Task: estimate the r2SCAN+rVV10 result for monoclinic PSe [C2/m] (for T = 600 K).
Answer: lattice thermal conductivity (k_L) 2.2 W m⁻¹ K⁻¹, isotopically pure lattice thermal conductivity 2.2 W m⁻¹ K⁻¹, lattice thermal conductivity of a polycrystal with 100 nm grains 1.9 W m⁻¹ K⁻¹, phonon thermal diffusivity 1.3 mm²/s, isochoric heat capacity per unit volume 1.61 MJ/(m³ K) and heat-capacity-weighted anharmonic linewidth (% of frequency) 4.7

Q: What does r2SCAN+rVV10 give for monoclinic Mg3SnTe4 [P2/c] (for T = 300 K)?
A: The lattice thermal conductivity (k_L) is 1.5 W m⁻¹ K⁻¹, the isotopically pure lattice thermal conductivity is 1.5 W m⁻¹ K⁻¹, the lattice thermal conductivity of a polycrystal with 100 nm grains is 1.1 W m⁻¹ K⁻¹, the phonon thermal diffusivity is 1.1 mm²/s, the isochoric heat capacity per unit volume is 1.45 MJ/(m³ K) and the heat-capacity-weighted anharmonic linewidth (% of frequency) is 8.0.

Task: estimate the r2SCAN+rVV10 result for orthorhombic CsP7 [Pbcm] (for T = 600 K).
Answer: lattice thermal conductivity (k_L) 0.57 W m⁻¹ K⁻¹, isotopically pure lattice thermal conductivity 0.57 W m⁻¹ K⁻¹, lattice thermal conductivity of a polycrystal with 100 nm grains 0.55 W m⁻¹ K⁻¹, phonon thermal diffusivity 0.38 mm²/s, isochoric heat capacity per unit volume 1.52 MJ/(m³ K) and heat-capacity-weighted anharmonic linewidth (% of frequency) 6.4

Q: What does r2SCAN give for monoclinic Sr2LaSbO6 [P21/c] (for T = 600 K)?
A: The lattice thermal conductivity (k_L) is 1.4 W m⁻¹ K⁻¹, the isotopically pure lattice thermal conductivity is 1.4 W m⁻¹ K⁻¹, the lattice thermal conductivity of a polycrystal with 100 nm grains is 1.3 W m⁻¹ K⁻¹, the phonon thermal diffusivity is 0.54 mm²/s, the isochoric heat capacity per unit volume is 2.60 MJ/(m³ K) and the heat-capacity-weighted anharmonic linewidth (% of frequency) is 7.5.

Q: What does r2SCAN+rVV10 give for monoclinic CeSe2S [P21/m] (for T = 300 K)?
A: The lattice thermal conductivity (k_L) is 2.1 W m⁻¹ K⁻¹, the isotopically pure lattice thermal conductivity is 2.1 W m⁻¹ K⁻¹, the lattice thermal conductivity of a polycrystal with 100 nm grains is 1.6 W m⁻¹ K⁻¹, the phonon thermal diffusivity is 1.4 mm²/s, the isochoric heat capacity per unit volume is 1.50 MJ/(m³ K) and the heat-capacity-weighted anharmonic linewidth (% of frequency) is 2.7.

Measurements on SrMoO4 (I41/a) find a thermal conductivity of 0.041 W/(cm K) (scheelite, single crystal, along c).
Task: estimate the r2SCAN result for scheelite-type SrMoO4 [I41/a] (at 300 K).
Answer: lattice thermal conductivity (k_L) 3.7 W m⁻¹ K⁻¹, isotopically pure lattice thermal conductivity 3.8 W m⁻¹ K⁻¹, lattice thermal conductivity of a polycrystal with 100 nm grains 2.9 W m⁻¹ K⁻¹, phonon thermal diffusivity 1.7 mm²/s, isochoric heat capacity per unit volume 2.16 MJ/(m³ K) and heat-capacity-weighted anharmonic linewidth (% of frequency) 2.1

Q: What does r2SCAN give for hexagonal LuInO3 [P63cm] (for T = 300 K)?
A: The κ_ph ∥ a is 8.8 W m⁻¹ K⁻¹, the lattice thermal conductivity κ_l in the b direction is 8.8 W m⁻¹ K⁻¹ and the κ_lat (c axis) is 11 W m⁻¹ K⁻¹.

Task: estimate the r2SCAN result for tetragonal ordered Mg0.5Zn0.5S [P-4m2] (for T = 300 K).
Answer: κ_ph ∥ a 19 W m⁻¹ K⁻¹, lattice thermal conductivity κ_l in the b direction 19 W m⁻¹ K⁻¹ and κ_lat (c axis) 15 W m⁻¹ K⁻¹